Relaxed structures from a DFT study of Ga on Si's site near the interface of Si3N4 on the polar faces of Al0.25Ga0.75N

They can include metastable forms and reference structures, such as a clean host or a free molecule. Learned potentials proposed many of the starting structures, and made any amorphous part.

A periodic cell (Al40Ga111H42N292Si99, charge -1), relaxed in HSE06:
584
Lattice="11.0371 11.4701 0 -11.9201 11.4701 0 -0.3003 -0.2072 23.7841" pbc="T T T"
H -4.195 10.323 0.023
H 7.297 10.338 0.022
N 0.034 6.63 0.529
N -1.721 12.67 0.474
N 9.746 12.677 0.476
N -0.404 18.104 0.533
N -2.316 4.424 0.686
N -2.744 15.881 0.679
N 2.121 8.894 0.847
N -0.919 9.679 0.83
N -7.171 11.073 0.771
N 4.302 11.073 0.768
N -4.923 13.453 0.813
N 6.544 13.458 0.812
N -8.068 14.178 0.835
N 3.384 14.184 0.833
N 0.307 14.993 0.836
N -5.828 16.496 0.763
N 5.629 16.51 0.768
N -1.361 21.155 0.836
N -3.18 7.378 0.923
N -6.241 8.046 0.926
N 5.242 8.038 0.917
N -3.617 18.844 0.92
N 1.677 20.372 0.855
N 0.742 3.495 0.986
N 3.099 5.793 1
N -4.01 10.424 1.009
N 7.468 10.425 1.01
N -10.291 11.885 0.993
N 1.194 11.883 0.963
N 2.652 17.279 0.972
Ga -3.174 13.969 1.244
Ga 8.31 13.975 1.223
Ga -1.336 7.847 1.327
Al -2.229 10.967 1.318
Al 9.25 10.984 1.319
Ga -1.784 19.332 1.333
Al 0.395 1.683 1.388
Ga -0.523 4.861 1.404
Ga -3.652 5.578 1.444
Ga 1.778 7.037 1.368
Al 0.836 10.183 1.423
Ga -5.385 11.747 1.426
Ga 6.095 11.751 1.421
Ga -8.56 12.37 1.435
Ga 2.921 12.36 1.435
Al -0.037 13.147 1.355
Ga -6.235 14.661 1.4
Ga 5.243 14.67 1.395
Ga -0.969 16.345 1.393
Ga -4.089 17.044 1.44
Ga 1.341 18.524 1.378
Al 0.393 21.66 1.438
Ga 2.556 4.071 1.459
Al 4.763 6.262 1.459
Ga -4.494 8.635 1.547
Ga 6.985 8.635 1.542
Ga -7.582 9.335 1.502
Ga 3.897 9.324 1.494
Ga 2.134 15.565 1.459
Al 4.315 17.745 1.464
N -2.253 10.938 3.237
N 9.221 10.935 3.241
N 0.349 1.735 3.313
N -0.529 4.856 3.332
N -1.381 7.843 3.295
N 0.859 10.075 3.332
N -0.085 13.227 3.273
N -3.125 13.987 3.256
N 8.346 13.987 3.254
N -0.957 16.318 3.308
N -1.821 19.31 3.296
N 0.416 21.537 3.344
N 2.581 4.048 3.423
N -3.663 5.551 3.371
N 4.832 6.329 3.381
N 1.727 7.112 3.375
N -7.584 9.322 3.428
N 3.895 9.32 3.421
N -5.394 11.675 3.376
N 6.081 11.675 3.372
N -8.426 12.423 3.39
N 3.051 12.424 3.383
N -6.256 14.792 3.363
N 5.214 14.795 3.358
N 2.13 15.524 3.407
N -4.094 17.017 3.366
N 4.378 17.802 3.383
N 1.288 18.581 3.377
N -4.533 8.615 3.457
N 6.946 8.614 3.452
Al 3.039 5.824 3.908
Ga -0.935 9.644 3.928
Ga -10.234 11.912 3.921
Ga 1.244 11.915 3.913
Ga -1.823 12.712 3.941
Ga -4.922 13.484 3.926
Ga 6.556 13.486 3.92
Ga -2.718 15.758 3.95
Al 2.596 17.299 3.921
Ga -1.379 21.118 3.934
Ga 0.797 3.519 3.953
Ga -2.282 4.287 3.952
Ga -0.038 6.608 3.996
Ga -3.15 7.341 3.977
Al -6.265 8.081 4.018
Al 5.214 8.077 4.014
Al 2.136 8.849 3.995
Ga -4.027 10.435 3.97
Ga 7.45 10.435 3.968
Ga -7.136 11.145 4.038
Ga 4.343 11.141 4.033
Ga 9.646 12.711 3.951
Ga -8.017 14.224 3.992
Ga 3.46 14.224 3.987
Ga 0.359 14.991 3.964
Al -5.832 16.525 3.977
Al 5.642 16.527 3.977
Ga -0.478 18.079 3.993
Ga -3.593 18.812 3.976
Al 1.695 20.321 4.004
N 2.999 5.844 5.847
N -1.389 1.224 5.906
N 0.772 3.543 5.922
N -2.233 4.298 5.907
N -0.033 6.56 5.95
N -3.145 7.36 5.916
N -6.287 8.128 5.898
N 5.192 8.129 5.895
N -9.315 8.849 5.905
N 2.163 8.852 5.899
N -0.945 9.65 5.882
N -4.056 10.454 5.924
N 7.42 10.454 5.923
N -10.224 11.926 5.9
N 1.251 11.93 5.89
N -1.823 12.696 5.895
N -4.931 13.427 5.902
N 6.542 13.427 5.899
N -8.023 14.217 5.937
N 3.451 14.219 5.931
N 0.331 15.013 5.92
N -2.669 15.769 5.902
N -5.812 16.511 5.863
N 5.662 16.512 5.863
N 2.555 17.311 5.85
N -0.475 18.027 5.945
N -3.587 18.829 5.914
N -1.388 21.119 5.887
N -7.109 11.127 5.991
N 4.367 11.128 5.986
Ga -2.722 2.498 6.514
Ga 2.566 4.05 6.513
Al -0.498 4.799 6.519
Ga -3.607 5.557 6.498
Ga -6.707 6.319 6.515
Ga 4.771 6.318 6.511
Al 1.722 7.092 6.487
Ga -1.367 7.873 6.533
Ga -4.503 8.643 6.505
Ga 6.974 8.643 6.503
Al -7.585 9.363 6.525
Al 3.893 9.363 6.521
Ga -10.649 10.145 6.549
Ga 0.83 10.144 6.544
Ga -2.268 10.915 6.542
Ga 9.207 10.915 6.546
Al -5.372 11.682 6.531
Al 6.104 11.683 6.529
Ga -3.159 13.968 6.511
Ga -6.252 14.727 6.532
Ga 5.225 14.727 6.531
Ga 2.126 15.52 6.52
Al -0.939 16.27 6.523
Ga -4.048 17.027 6.497
Al 1.279 18.562 6.492
Ga -1.809 19.343 6.534
Ga 0.384 1.737 6.551
Ga -8.468 12.433 6.565
Ga 3.01 12.432 6.561
Ga -0.057 13.206 6.554
N -0.489 4.789 8.419
N -3.654 5.553 8.435
N 1.726 7.094 8.38
N -4.534 8.625 8.45
N 6.945 8.625 8.449
N -7.557 9.327 8.416
N 3.922 9.328 8.413
N -5.383 11.685 8.437
N 6.094 11.685 8.435
N -0.929 16.258 8.419
N -4.093 17.022 8.433
N 1.284 18.563 8.382
N 0.416 1.698 8.527
N -2.724 2.501 8.457
N 2.611 4.006 8.48
N -6.654 6.313 8.476
N 4.827 6.314 8.473
N -1.375 7.91 8.476
N -10.634 10.187 8.523
N 0.845 10.189 8.518
N -2.268 10.913 8.495
N 9.209 10.912 8.498
N -8.497 12.469 8.529
N 2.981 12.469 8.524
N -0.025 13.169 8.526
N -3.163 13.971 8.454
N -6.288 14.753 8.492
N 5.188 14.753 8.491
N 2.168 15.476 8.482
N -1.816 19.378 8.476
Ga -2.281 4.309 9.026
Ga -0.039 6.601 9.021
Ga -3.166 7.358 9.015
Al -6.257 8.088 9.028
Al 5.222 8.087 9.026
Ga -2.722 15.779 9.027
Al -5.814 16.502 9.049
Ga -0.481 18.071 9.024
Ga -3.608 18.828 9.015
Ga -1.392 1.234 9.106
Ga 0.843 3.514 9.125
Al -5.373 5.031 9.05
Ga 3.021 5.812 9.086
Ga -9.326 8.855 9.109
Ga 2.153 8.855 9.105
Ga -4.052 10.407 9.085
Ga 7.425 10.408 9.085
Ga -7.168 11.132 9.064
Ga 4.31 11.132 9.062
Ga -1.833 12.704 9.107
Ga -4.94 13.468 9.09
Ga 6.538 13.468 9.091
Al -8.024 14.227 9.1
Al 3.455 14.226 9.101
Ga 0.401 14.984 9.129
Ga 2.579 17.283 9.089
Ga -0.92 9.692 9.189
Al -10.204 11.922 9.165
Al 1.275 11.921 9.164
Ga -1.362 21.162 9.191
N -5.351 4.998 10.944
N -0.018 6.64 10.946
N -3.137 7.379 10.923
N -6.268 8.082 10.916
N 5.212 8.084 10.914
N -5.792 16.469 10.943
N -0.46 18.109 10.948
N -3.578 18.849 10.923
N -1.411 1.294 11.05
N -2.283 4.312 10.951
N 2.964 5.841 11.034
N -4.049 10.409 11.048
N 7.43 10.41 11.049
N -7.213 11.044 11.005
N 4.266 11.045 11.004
N -1.853 12.764 11.05
N -8.018 14.234 11
N 3.46 14.233 11.001
N -2.725 15.782 10.951
N 2.522 17.31 11.037
N 0.82 3.495 11.124
N -9.301 8.804 11.076
N 2.177 8.805 11.074
N -10.235 11.919 11.087
N 1.243 11.919 11.085
N -4.882 13.449 11.061
N 6.596 13.449 11.062
N 0.378 14.965 11.126
N -0.922 9.752 11.209
N -1.364 21.222 11.21
Ga -0.51 4.863 11.523
Ga -0.952 16.333 11.525
Al 0.353 1.707 11.642
Al -2.692 2.578 11.574
Ga -3.618 5.617 11.58
Ga -6.697 6.269 11.557
Ga 4.782 6.27 11.555
Ga -1.381 7.897 11.601
Ga -4.496 8.593 11.563
Ga 6.983 8.594 11.562
Al -7.553 9.262 11.6
Al 3.926 9.262 11.597
Ga -5.455 11.637 11.592
Ga 6.023 11.637 11.594
Al -0.089 13.176 11.642
Al -3.134 14.048 11.575
Ga -6.252 14.697 11.627
Ga 5.226 14.697 11.627
Ga -4.06 17.088 11.581
Ga -1.823 19.368 11.601
Al 1.668 7.071 11.673
Ga -8.447 12.435 11.702
Ga 3.031 12.433 11.703
Al 1.227 18.54 11.674
Ga 2.604 4.057 11.779
Ga -2.348 11.026 11.754
Ga 9.131 11.027 11.754
Ga 2.163 15.526 11.78
Ga -10.537 10.116 11.866
Ga 0.942 10.115 11.863
H 0.237 1.507 13.22
H -0.205 12.976 13.221
H -8.221 12.588 13.283
H 3.252 12.585 13.284
N -2.532 2.945 13.379
N -0.681 5.198 13.45
N -4.504 8.272 13.448
N 6.979 8.276 13.447
N -5.823 11.498 13.425
N 5.658 11.502 13.428
N -2.976 14.417 13.38
N -3.402 5.764 13.494
N -6.47 6.101 13.454
N 5.011 6.105 13.451
N 1.387 7.158 13.544
N -1.493 7.809 13.493
N 4.055 8.689 13.549
N -1.124 16.668 13.451
N -3.843 17.238 13.495
N 0.946 18.624 13.545
N -1.933 19.281 13.493
N -7.425 8.686 13.552
N 2.95 4.284 13.655
N -6.348 14.61 13.729
N 5.132 14.61 13.733
N 2.509 15.748 13.657
N -9.909 9.829 13.812
N 1.572 9.834 13.809
N -2.898 11.475 13.804
N 8.583 11.477 13.807
H -0.017 4.534 13.875
Si -2.323 4.564 13.927
H -7.219 9.618 13.944
H 4.26 9.621 13.941
H -5.377 14.864 13.941
H 6.102 14.867 13.943
Si -2.767 16.035 13.928
H -0.46 16.004 13.876
Si -3.088 7.406 14.006
Si -5.994 7.612 14.04
Si 5.488 7.616 14.038
Si -3.528 18.88 14.007
Si -0.219 6.838 14.113
Si -0.66 18.309 14.113
Si -7.37 16.125 14.212
Si 4.108 16.122 14.216
H 0.458 2.65 14.305
Si 2.38 8.348 14.31
H 0.012 14.12 14.303
Si 1.937 19.815 14.312
H -2.158 10.984 14.356
H 9.322 10.985 14.36
Si -4.522 11.196 14.488
Si 6.961 11.2 14.49
Si -6.306 12.826 14.457
Si 5.179 12.83 14.462
Si -3.075 13.197 14.564
Si 8.409 13.2 14.566
N 0.559 3.394 15.004
N 0.115 14.862 15.005
Si 2.177 3.912 15.124
Si -10.578 10.605 15.109
Si 0.899 10.607 15.105
N -4.652 12.862 15.147
Si 1.734 15.377 15.123
N 6.83 12.866 15.152
N -10.388 12.277 15.373
N 1.091 12.279 15.375
N -0.803 10.658 15.524
N -1.243 22.125 15.53
N -2.271 4.314 15.593
N -2.713 15.788 15.594
N -5.794 7.657 15.749
N 5.69 7.667 15.747
N -3.021 7.852 15.71
N -8.546 14.221 15.7
N 2.93 14.218 15.705
N -3.457 19.33 15.712
N -1.368 1.84 15.762
N -4.892 10.183 15.784
N 6.593 10.19 15.79
N -7.258 11.951 15.766
N 4.227 11.956 15.772
N -1.814 13.311 15.758
N -0.391 6.787 15.862
N -7.219 16.314 15.94
N 4.256 16.31 15.947
N -0.831 18.262 15.863
Si -0.855 3.462 16.025
N -8.675 8.045 16.001
N 2.81 8.056 15.999
Si -1.301 14.931 16.023
Si -0.088 0.811 16.138
Si -0.533 12.283 16.131
Si -8.893 12.66 16.138
Si 2.587 12.657 16.141
H -2.436 5.102 16.203
H -2.877 16.578 16.203
N 1.5 16.727 16.248
N 1.946 5.26 16.252
Si -4.448 8.593 16.287
Si 7.036 8.6 16.289
Si -1.678 7.579 16.746
Si -7.11 7.934 16.742
Si 4.374 7.94 16.74
N -10.194 10.021 16.744
N 1.281 10.024 16.74
Si -2.114 19.059 16.747
Si -6.21 10.874 16.777
Si 5.275 10.878 16.782
Si -7.383 14.824 16.836
Si 4.089 14.821 16.844
H -5.492 13.54 16.93
H 5.977 13.542 16.94
Si 0.488 5.753 17.008
Si 0.047 17.225 17.003
Si 3.441 5.403 17.054
Si -0.369 10.202 17.144
Si 2.991 16.87 17.054
Si -0.806 21.674 17.151
Si -8.97 9.163 17.444
Si 2.509 9.17 17.44
N -7.241 9.58 17.366
N 4.242 9.588 17.368
N -0.412 4.217 17.465
N -0.85 15.688 17.463
N -6.226 13.843 17.572
N 5.246 13.843 17.588
H -4.666 6.052 17.694
H -5.104 17.525 17.686
N -1.19 8.92 17.775
N -9.335 12.842 17.776
N 2.148 12.832 17.784
N -1.619 20.389 17.789
N -0.137 0.317 17.857
N -2.077 6.429 17.939
N 4.066 6.713 17.939
N -0.585 11.79 17.852
N -2.516 17.907 17.939
N 3.604 18.179 17.947
N -4.405 8.777 18
N 7.084 8.782 18.003
N -5.093 11.601 18.03
N 6.403 11.604 18.04
N 3.503 4.015 18.055
N 3.045 15.481 18.056
H -9.875 12.1 18.194
H 1.589 12.096 18.186
N 0.6 6.76 18.431
N 0.16 18.223 18.434
H 8.321 13.604 18.488
H -3.212 13.631 18.615
Si -3.988 17.469 18.644
Si -3.546 5.994 18.651
Si -4.124 10.372 18.727
Si 7.374 10.374 18.737
Si -9.225 14.204 18.798
Si 2.233 14.203 18.797
Si -1.421 3.894 18.913
Si -1.855 15.368 18.901
N -1.821 2.21 18.96
Si -6.049 12.767 19.015
Si 5.459 12.765 19.022
N -2.264 13.689 18.971
N -3.131 4.434 19.21
Si -0.907 6.512 19.229
N -9.365 8.842 19.181
N 2.112 8.859 19.171
N -3.556 15.91 19.197
Si -1.352 17.991 19.226
Si -1.095 0.699 19.285
N -2.51 10.683 19.338
Si -1.559 12.159 19.267
N 8.987 10.683 19.352
Si -1.384 9.3 19.474
Si -1.807 20.778 19.491
Si -4.975 8.127 19.562
Si 6.503 8.133 19.562
Si 4.273 6.287 19.663
Si 3.826 17.754 19.668
N 1.35 3.038 19.844
Si 1.601 7.28 19.783
N -6.929 11.377 19.81
N 4.54 11.41 19.814
N 0.864 14.505 19.829
Si 1.159 18.738 19.783
N -0.537 4.977 19.919
N -8.021 13.728 19.914
N -0.983 16.455 19.928
N 3.383 13.761 19.968
N -6.489 16.379 20.022
N 4.96 16.383 20.024
N 2.577 5.888 20.102
N -3.985 6.863 20.095
N -6.584 7.928 20.11
N 4.896 7.934 20.111
N 2.116 17.334 20.122
N -4.422 18.337 20.092
N -1.593 7.78 20.157
N -4.83 9.749 20.17
N 6.642 9.756 20.169
N -5.491 13.959 20.223
N 5.952 13.97 20.242
N -2.024 19.252 20.169
Si -4.39 4.08 20.308
N -9.752 11.779 20.331
Si -4.807 15.534 20.293
N -0.035 9.908 20.403
Si -9.746 10.062 20.421
Si 1.711 10.069 20.41
N 1.694 11.797 20.355
N -0.459 21.365 20.44
Si 1.142 4.668 20.481
Si 0.687 16.134 20.468
Si 4.779 9.739 20.648
Si -7.004 14.833 20.611
Si 4.444 14.844 20.619
Si -6.689 9.729 20.654
Si -8.124 12.188 20.656
Si 3.328 12.201 20.655
Si 1.175 1.591 20.928
H -0.393 10.716 20.925
Si 0.682 13.072 20.905
H -0.811 22.187 20.949
N -0.468 0.953 21
N -0.935 12.408 20.995
Si -2.783 7.366 21.32
H 0.137 8.258 21.32
Si -3.23 18.841 21.316
H -0.288 19.696 21.35
N 0.685 7.404 21.378
N 0.253 18.833 21.397
N -8.332 9.874 21.526
N 3.132 9.896 21.508
Si -4.21 10.078 21.769
Si 7.251 10.074 21.773
N -4.205 4.398 22.041
N -3.544 11.739 22.02
N 7.914 11.714 22.005
N -4.566 15.803 22.032
N 0.834 4.906 22.147
N -1.945 6.025 22.205
N -3.269 8.737 22.178
N 8.186 8.725 22.182
H 7.098 12.294 22.219
N 0.33 16.298 22.183
N -2.372 17.499 22.209
Si -1.724 1.278 22.345
N -1.626 3.006 22.291
N -5.936 10.116 22.261
N 5.519 10.134 22.253
H -4.355 12.291 22.316
N -7.767 12.403 22.319
N 3.62 12.411 22.333
N -7.393 15.102 22.261
N 4.032 15.122 22.267
N 1.794 2.208 22.377
H 5.461 6.136 22.394
H -6.138 6.165 22.415
Si -2.112 12.722 22.376
N 1.215 13.761 22.398
N -1.814 14.503 22.384
Si -0.159 6.236 22.469
Si -0.609 17.71 22.491
Si -2.587 4.403 22.683
Si -2.962 15.877 22.689
Si -7.407 10.816 22.804
Si 4.044 10.824 22.801
Si -6.156 16.216 22.789
Si 5.264 16.256 22.796
Ga 0.312 3.304 22.889
Si -8.473 13.854 22.891
Si 2.968 13.88 22.897
Si -0.079 14.818 22.896
H 1.884 8.674 23.611
H -1.268 9.451 23.592
H 1.446 20.16 23.619
H -1.698 20.937 23.597
H -3.529 7.33 23.697
H -6.511 7.888 23.691
H 4.972 7.879 23.682
H -3.971 18.804 23.695
